Computed values

1. TaCrP2 (Imm2): GGA-PBEsol (remark: doubtful: it includes the strain energy of another functional's geometry) formation energy -0.7 eV per atom
2. tetragonal Mn2Cu2Cd2AlIn (P4mm), 2/2 SL: LDA (remark: doubtful: it includes the strain energy of another functional's geometry) formation energy 0.1 eV per atom
3. hexagonal PtAu (P-6m2): GGA-PBEsol formation energy 0.1 eV per atom
4. cubic Hf4H7O (P-43m): AM05 (remark: doubtful: it includes the strain energy of another functional's geometry) formation energy -0.9 eV per atom
5. Mn2Pt3Ni3 (Pmmm): PET-OMat-S (machine-learned potential) formation energy -0.3 eV per atom
6. tetragonal ZnSnSbAs (P-4), 2/2 SL: GGA-PBEsol formation energy -0.1 eV per atom
7. cubic ordered Hf0.5Zr0.5V2 (F-43m), 1/1 SL: GGA-PBEsol formation energy 0.0 eV per atom
8. monoclinic YScAlInN4 (Pm), 2/2 SL: MACE-MPA-0 (machine-learned potential) formation energy -1.0 eV per atom
9. trigonal TaNbSi2C4 (P3m1), 2/2 SL: GGA-PBEsol formation energy 0.1 eV per atom
10. trigonal In2Ga2P2SbAs (P3m1), 2/2 SL: GGA-PBE formation energy -0.2 eV per atom
11. triclinic HfZrTi2Si4 (P-1), 2/2 SL: r²SCAN formation energy -0.8 eV per atom
12. orthorhombic InAl2N3 (Imm2): GGA-PBEsol formation energy -1.0 eV per atom
13. tetragonal CsRbSe (P4/nmm), 1/1 SL: GGA-PBE formation energy -1.1 eV per atom
14. orthorhombic PtNiZn2 (Pmmm): GGA-PBEsol (remark: doubtful: it includes the strain energy of another functional's geometry) formation energy -0.4 eV per atom
15. monoclinic Th2P2SeS (P21/m), 2/2 SL: r²SCAN formation energy -1.7 eV per atom
16. cubic BaPbO3: GGA-PBE formation energy -1.7 eV per atom